First-principles data

NiAl2GeO6 [R3, #146]
functional: r²SCAN+U
magnetic moment increase Δμ/μ under 1% tensile volumetric strain: 0.00 %